DFT results

r2SCAN+rVV10 on r2SCAN geometries run on added Ti atom in a-SiN:H (H content 20 at.%), defect charge +4, E_F at mid-gap, mean over cells (lowest-energy site in each) (remark: not checked against measurements; the glass is a bond-switching model) finished: solution energy referenced to bulk Ti = 4.84 eV, solution energy (atomic Ti reference) = -0.04 eV
PBEsol on r2SCAN+rVV10 geometries run on 8-formula-unit perovskite BaTiO3 supercell with 1 K for Ba and 1 Ta for Ti, single SQS realization, lattice and atoms fully relaxed at zero pressure, Cm, axes a_pc ≤ b_pc ≤ c_pc (remark: not checked against measurements) finished: mean Born dynamical charge of oxygen in the a direction = -3.00 e, ⟨Z*_bb⟩ of O = -3.00 e, average c-axis Born charge of oxygen = -2.99 e
ωB97M-V/SMD//B3LYP-D4 with no outer waters run on aqueous [Sn(C6H4O2)2(H2O)2], distorted octahedral, singlet, ligand bound by 4 phenolic O; ligand, in any protonation state: catecholate finished: lowest Wiberg bond order from Sn to the ligand's phenolic O = 0.53, highest Wiberg bond order from Sn to the ligand's phenolic O = 0.56, Sn–OH2 Wiberg bond index = 0.31
r2SCAN meta-GGA run on Ga dangling bond (backed by three N) after H addition, near the Al2O3/Al0.25Ga0.75N(0001) interface, Ga-face Al0.25Ga0.75N(0001)/Al2O3, interface no. 1, 0.8 Å on the Al0.25Ga0.75N side (remark: one site in one model; a lower structure may be missing; the passivant doesn't stay bonded at the defect; the defect moves or rebonds away from this site; its depth differs with its charge; not checked against measurements) finished: dissociation energy for release of a free H atom, defect charge q = +1 in both initial and final states = 1.10 eV
RPBE on rescaled rev-vdW-DF2 geometries run on N diffusion into the Ni/Si-terminated NiSi(010) surface, lattice parameters ordered b < a < c, most weakly bound atom from the N adlayer of 10.4 atoms nm⁻² (6 per cell), remaining adatoms untouched on the surface, moving from its lowest-energy surface site down to its lowest-energy site at 0–2.15 Å depth (remark: not checked against measurements; a lower route may have been missed; the saddle leads to a state with a displaced host atom) finished: overall electronic energy barrier (w/o ZPVE) = 1.54 eV
PW6B95-D3(BJ)//ωB97X-D3(BJ) run on the reactant complex of the gas-phase protolysis MoO2I2 + CH3CH(CH3)OH → MoO2(CH3CH(CH3)O)I + HI, singlet (remark: not checked against measurements) finished: enthalpy relative to the separated reactants at 298 K = -45.8 kJ/mol
r2SCAN meta-GGA run on amorphous oxide with a metal composition of In:Ga:Zn = 2:1:3, O atom (bonded to 4 Zn; 3.06 Å from the defect) at an O vacancy holding one H (charge +1; as H on metal; the missing O was bonded to 1 Ga and 3 Zn; nearest metals Zn at 1.8 Å, Zn at 2.0 Å, Zn at 2.3 Å, Ga at 2.9 Å and Zn at 3.4 Å) (remark: such values missed their lab check; a learned potential made the glass) finished: electric quadrupole coupling constant C_Q of the O-17 nucleus = -2.79 MHz, EFG asymmetry parameter η = 0.88
rev-vdW-DF2 run on reaction Ti(CH3)2Cp2* → Ti(CH2)(CH3)Cp2* + H* on Si-terminated C54-TiSi2(111) precovered with 2.8 (Cp) per nm², surface cell area 1.82 nm² (remark: this method missed its lab check on clean surfaces' barriers; the layer rearranges into a higher form than its reference, and a lower one may exist) finished: E_a from the adsorbed reactant = 1.04 eV, ΔΔE_TS (covered − clean, each vs. gas phase) = 0.49 eV
HSE06 on r2SCAN geometries run on a-GaZnO (Ga:Zn = 2:1), O atom (neighbours Ga at 1.80 Å (which has 4 O), Ga at 1.94 Å (5 O), Ga at 1.97 Å (3 O); 2.9 Å from the defect) at an O vacancy with one H 3.0 Å away (charge 0; as H on metal; the missing O was bonded to 2 Ga and 2 Zn; the metals nearest to the vacant site are Ga at 1.9 Å, Zn at 2.1 Å, Ga at 2.1 Å, Zn at 3.2 Å and Ga at 3.2 Å) (remark: a learned potential made the glass; this form is never the stable one in HSE06) finished: s-projected atomic spin population (PAW sphere) = 0.004 electrons, p-orbital spin population in the atom's PAW sphere = 0.046 electrons
HSE06 hybrid DFT run on zinc-blende GaP (space group F-43m), vacancy of P next to interstitial H, charge -1, spin 1/2, about Cs symmetry, nucleus: P with 4 Ga at 2.35 to 2.40 Å, 2.4 Å from the atom with the most spin (remark: the isotropic part lacks core polarization) finished: weakest principal phosphorus-31 hyperfine coupling = 178 MHz, ³¹P hyperfine parameter A_yy (principal value of intermediate magnitude) = 182 MHz, ³¹P principal hyperfine coupling constant (largest in magnitude) = 239 MHz
DD-PBE0 on HSE06 geometries run on HfO2 (space group Pca21), La-for-Hf substitution (La_Hf), charge +1, spin 1, about C1 symmetry, nucleus: O with 2 Hf at 2.02 to 2.13 Å, 1 O at 2.29 Å and 1 La at 2.49 Å, 2.29 Å from the atom with the most spin (remark: a lower, rearranged state exists; the defect's images may have set the spin's place; the electron may be partly the host's own) finished: isotropic part of the ¹⁷O hyperfine tensor = -21.6 MHz, anisotropic ¹⁷O hyperfine coupling constant b (A∥ = a + 2b) = -30.1 MHz, ¹⁷O nuclear quadrupole coupling e²Qq/h = -6.03 MHz, Voronoi spin population of the atom = 0.372 electrons
TASK run on O-site C with added H close to the a-HfO2/a-In3GaZn2O8 interface, 6.4 Å into the a-In3GaZn2O8 from interface 2 (remark: one site in one model; the glass itself may hold the carrier; the passivant doesn't stay bonded at the defect; includes a wider rearrangement of the stack; the same calculation in HSE06 missed its lab check) finished: (+7/+5) charge transition level above the VBM of amorphous In3GaZn2O8 = 1.72 eV